HCOOH adsorbed on Ru(0001), with a quarter layer of O in hcp hollows (2×2), coverage 0.99 per nm², intact by r2SCAN+rVV10 (remark: not checked against measurements) → adsorbate binding energy E_b (more negative = stronger binding) -1.29 eV
SiBr3CH3* on W(110) by rev-vdW-DF2 (remark: this method missed its lab check) → adsorption energy ΔE_ads (exothermic negative) -0.94 eV, formation energy w.r.t. CH4(g) + SiH4(g) + HBr(g) + H2(g) -3.19 eV
Zr(NMe2)4 adsorbed on α-cristobalite SiO2(101) with 2.4 OSiMe3 and 2.4 OH per nm², undissociated, 0.61 molecules/nm² by RPBE-D3//r2SCAN+rVV10 (remark: not checked against measurements; one of several forms of this termination) → adsorbate binding energy E_b (more negative = stronger binding) -0.89 eV
hydroxylated monoclinic HfO2(-111) (2.3 terminal OH and 2.3 bridging OH per nm²) with adsorbed CH4, undissociated, 0.76 molecules/nm² by r2SCAN+rVV10 (remark: not checked against measurements) → adsorbate binding energy E_b (more negative = stronger binding) -0.30 eV
adsorption structure of O2 on bare, non-hydroxylated β-Si3N4(0001), undissociated, 0.67 molecules/nm² by r2SCAN+rVV10 (remark: not checked against measurements; the surface is metastable, as it has a lower form; at best metastable, as a reacted form is lower in r2SCAN+rVV10) → adsorbate binding energy E_b (more negative = stronger binding) -1.26 eV
AlMe3 adsorbed on 4H-SiC(0001), with one OH on each top Si atom, undissociated, 1.02 molecules/nm² by ωB97M-V//r2SCAN+rVV10 (remark: not checked against measurements; an idealized termination; counts from the monomer, though the vapour can be largely dimers) → adsorbate binding energy E_b (more negative = stronger binding) -0.82 eV
SbBr3 bound to hydroxylated α-Al2O3(0001), areal density of bridging OH 15.3/nm², undissociated, 0.73 molecules/nm² by rev-vdW-DF2//r2SCAN+rVV10 (remark: not checked against measurements) → adsorbate binding energy E_b (more negative = stronger binding) -1.31 eV
MeCHO adsorbed on amorphous Si2N2O with 1.7 NH2, 3.4 OH and 3.4 NH per nm², undissociated, 0.85 molecules/nm² by HSE06-D3//r2SCAN+rVV10 (remark: not checked against measurements; one small patch, and a learned potential made the glass; the surface is metastable, as it has a lower form; at best metastable, as a reacted form is lower in r2SCAN+rVV10) → adsorbate binding energy E_b (more negative = stronger binding) -1.27 eV
CHF3 adsorbate on the clean (110) face of rutile-structured TiO2, undissociated, 0.87 molecules/nm² by rev-vdW-DF2//r2SCAN+rVV10 (remark: not checked against measurements; depends on the slab's thickness) → adsorbate binding energy E_b (more negative = stronger binding) -0.48 eV
NH3 adsorbate on Ir(111) with an existing adlayer of 1.9 C5H4Me per nm², slab area 1.61 × 10⁻¹⁴ cm² per cell by RPBE//rev-vdW-DF2 (remark: the same calculation in rev-vdW-DF2 missed its lab check on clean surfaces) → adsorption energy ΔE_ads (exothermic negative) -0.18 eV
SiH2Cl2* on Mo(111) by RPBE//rev-vdW-DF2 (remark: the same calculation in rev-vdW-DF2 missed its lab check; some starts fell apart, so it may be short-lived) → adsorption energy ΔE_ads (exothermic negative) -1.14 eV, formation energy relative to HCl(g), SiH4(g) and H2(g) -2.57 eV
SiHCl3 adsorbed on Si-terminated tetragonal MoSi2(112) by RPBE//rev-vdW-DF2 (remark: the same calculation in rev-vdW-DF2 missed its lab check) → adsorption energy ΔE_ads (exothermic negative) 0.22 eV, formation energy relative to HCl(g), SiH4(g) and H2(g) -1.92 eV
bare m-ZrO2(-111) with adsorbed HF, undissociated, 0.75 molecules/nm² by rev-vdW-DF2//r2SCAN+rVV10 (remark: not checked against measurements; at best metastable, as a reacted form is lower in r2SCAN+rVV10) → adsorbate binding energy E_b (more negative = stronger binding) -0.31 eV
Ta(NtBu)(NEt2)3 adsorbed on bare Si(100), with buckled dimers (p(2×2)), undissociated, 0.42 molecules/nm² by r2SCAN+rVV10 (remark: this method missed its lab check; at best metastable, as a reacted form is lower in r2SCAN+rVV10) → adsorbate binding energy E_b (more negative = stronger binding) -3.43 eV
N2(ads) on NH-precovered Rh(111) with a NH areal density of 4.0 × 10^14 cm⁻², slab area 1.01 × 10⁻¹⁴ cm² per cell by r2SCAN+rVV10//rev-vdW-DF2 (remark: the same calculation in rev-vdW-DF2 missed its lab check on clean surfaces; the slab's lower magnetic state isn't used) → adsorption energy ΔE_ads (exothermic negative) -0.68 eV, adsorption energy penalty vs. the clean surface (positive = weaker binding) 0.08 eV
SiH2Br2 adsorbed on the silicon-terminated (021) face of the C49 polymorph of TiSi2 (a axis shortest, b axis longest) by RPBE//rev-vdW-DF2 (remark: the same calculation in rev-vdW-DF2 missed its lab check; some starts fell apart, so it may be short-lived) → adsorption energy ΔE_ads (exothermic negative) 0.16 eV, formation energy relative to HBr(g), SiH4(g) and H2(g) -1.23 eV
MeNH2 adsorbed on bare TiN(100), undissociated, 0.86 molecules/nm² by r2SCAN+rVV10 (remark: this method missed its lab check; the program warned about an electronic state) → adsorbate binding energy E_b (more negative = stronger binding) -1.12 eV